DFT results

With r2SCAN+SOC, we obtain for a (110)-oriented surface of orthorhombic LaPt<sub>3</sub>Al<sub>2</sub> [Cmcm] (19.0 Å thick) (remark: doubtful: it includes the strain energy of another functional's geometry) a surface energy σ of 1.60 J/m^2.
With LDA, we obtain for the (100) surface of InGa2Sn [P4/nmm] (4.9 Å film) (remark: doubtful: it includes the strain energy of another functional's geometry) a surface energy σ of 0.51 J/m^2.
Calculations on a (100)-oriented surface of tetragonal MgLaIrGe<sub>2</sub> [I-4m2] (6.2 Å thick) with PBEsol yield a surface energy σ of 1.43 J/m^2.
With r2SCAN, we obtain for a (100)-oriented surface of tetragonal BaNiGa<sub>3</sub> [I4mm] (8.8 Å thick) a surface energy σ of 0.81 J/m^2.
Calculations on the (100) surface of RhAu3Cu4 [C2/m] (8.0 Å film) with HSE06 (remark: doubtful: it includes the strain energy of another functional's geometry) yield a surface energy σ of 1.37 J/m^2.
With HISS, we obtain for a (110)-oriented surface of tetragonal Sc<sub>5</sub>CN<sub>4</sub> [I4/m] (10.1 Å thick) (remark: doubtful: it includes the strain energy of another functional's geometry) a surface energy σ of 2.08 J/m^2.
Calculations on a (100)-oriented surface of tetragonal GdCoSi<sub>3</sub> [I4mm] (4.0 Å thick) with PBEsol yield a surface energy σ of 1.64 J/m^2.
With HSE06, we obtain for a (11-20)-oriented surface of rhombohedral AgSnBi [R-3m] (4.5 Å thick) (remark: doubtful: it includes the strain energy of another functional's geometry) a surface energy σ of 0.48 J/m^2.
Calculations on a (0001)-oriented surface of hexagonal MgNi<sub>3</sub> [P6<sub>3</sub>/mmc] (4.1 Å thick) with HSE06 (remark: doubtful: it includes the strain energy of another functional's geometry) yield a surface energy σ of 1.17 J/m^2.
Calculations on a (100)-oriented surface of tetragonal HfCoSi [I4/mmm] (9.2 Å thick) with HISS (remark: doubtful: it includes the strain energy of another functional's geometry) yield a surface energy σ of 2.82 J/m^2.
Calculations on a (001)-oriented surface of orthorhombic TaNb<sub>2</sub>Mo<sub>3</sub> [Pmma] (9.6 Å thick) with SevenNet-0 (machine-learned potential) yield a surface energy σ of 2.81 J/m^2.
With PET-OMat-S (machine-learned potential), we obtain for a (101)-oriented surface of tetragonal Zr<sub>3</sub>Fe<sub>2</sub>Cu [P4/mmm] (8.9 Å thick) a surface energy σ of 1.93 J/m^2.
With PBEsol, we obtain for a (001)-oriented surface of monoclinic CsI<sub>4</sub> [P2<sub>1</sub>/c] (5.1 Å thick) a surface energy σ of 0.07 J/m^2.
With LDA, we obtain for a (100)-oriented surface of monoclinic W<sub>3</sub>Al<sub>8</sub> [C2/m] (4.5 Å thick) a surface energy σ of 2.28 J/m^2.
Calculations on the (001) surface of rock-salt ThN [Fm-3m] (15.4 Å film) with LDA (VWN) (remark: doubtful: it includes the strain energy of another functional's geometry) yield a surface energy σ of 1.47 J/m^2.
Calculations on a (010)-oriented surface of monoclinic Mg<sub>2</sub>ZnTe<sub>3</sub> [Cc] (13.4 Å thick) with r2SCAN yield a surface energy σ of 0.34 J/m^2.
Calculations on a (11-20)-oriented surface of rhombohedral AgCu<sub>3</sub>Ni<sub>2</sub>Sn<sub>2</sub> [R-3m] (4.3 Å thick) with LDA (remark: doubtful: it includes the strain energy of another functional's geometry) yield a surface energy σ of 1.31 J/m^2.
With optB88-vdW, we obtain for a (010)-oriented surface of monoclinic Zr<sub>2</sub>AlSi<sub>2</sub> [C2/c] (10.4 Å thick) (remark: doubtful: it includes the strain energy of another functional's geometry) a surface energy σ of 1.76 J/m^2.
Calculations on a (100)-oriented surface of orthorhombic BaCaGe [Pnma] (4.2 Å thick) with PET-MAD-S 1.6 (machine-learned potential) yield a surface energy σ of 0.52 J/m^2.
With r2SCAN, we obtain for a (110)-oriented surface of tetragonal La<sub>4</sub>Ag<sub>3</sub>Cu [P4/mmm] (5.2 Å thick) a surface energy σ of 0.82 J/m^2.
Calculations on a (101)-oriented surface of tetragonal CaHf<sub>4</sub>Zn<sub>5</sub> [P4/mmm] (13.0 Å thick) with r2SCAN+SOC (remark: doubtful: it includes the strain energy of another functional's geometry) yield a surface energy σ of 1.81 J/m^2.
Calculations on a (110) slab of LiAlSe2 [I-42d, tetragonal] (film thickness 4.1 Å) with PET-OMat-S (machine-learned potential) yield a surface energy σ of 0.23 J/m^2.
Calculations on a (11-20)-oriented surface of rhombohedral SrAgIn<sub>2</sub> [R-3m] (4.7 Å thick) with LDA (remark: doubtful: it includes the strain energy of another functional's geometry) yield a surface energy σ of 0.80 J/m^2.
With HSE06, we obtain for a (11-20)-oriented surface of hexagonal La<sub>2</sub>PdNiSb<sub>2</sub> [P-6m2] (6.7 Å thick) (remark: doubtful: it includes the strain energy of another functional's geometry) a surface energy σ of 1.12 J/m^2.
Calculations on a (100)-oriented surface of monoclinic Pt<sub>2</sub>Ni<sub>2</sub>Cu<sub>5</sub>Al [C2] (8.4 Å thick) with r2SCAN yield a surface energy σ of 1.64 J/m^2.
Calculations on a (001)-oriented surface of orthorhombic Bi<sub>2</sub>O<sub>2</sub>S [Pnnm] (9.5 Å thick) with CHGNet 0.3.0 (machine-learned potential) yield a surface energy σ of 0.53 J/m^2.
With PET-MAD-S 1.6 (machine-learned potential), we obtain for a (010)-oriented surface of monoclinic MgCdSeTe [Cc] (17.6 Å thick) a surface energy σ of 0.37 J/m^2.
With PET-MAD-S 1.6+D3(BJ) (machine-learned potential), we obtain for RbK2H2F (110) [#139] (film thickness 5.6 Å) a surface energy σ of 0.24 J/m^2.
Calculations on a (001)-oriented surface of tetragonal BeTl<sub>2</sub>GeTe<sub>4</sub> [I-42m] (13.1 Å thick) with PET-OMat-S (machine-learned potential) yield a surface energy σ of 0.38 J/m^2.
With HSE12, we obtain for a (10-10)-oriented surface of hexagonal HfCuZn [P-62m] (5.8 Å thick) (remark: doubtful: it includes the strain energy of another functional's geometry) a surface energy σ of 2.27 J/m^2.
With r2SCAN+SOC, we obtain for the (0001) surface of Sr3RhN3 [P63/m] (7.9 Å film) a surface energy σ of 0.76 J/m^2.
With HSE06, we obtain for a (001)-oriented surface of westerveldite (FeAs) (5.9 Å thick) (remark: not the ground state; doubtful: it includes the strain energy of another functional's geometry) a surface energy σ of 0.33 J/m^2.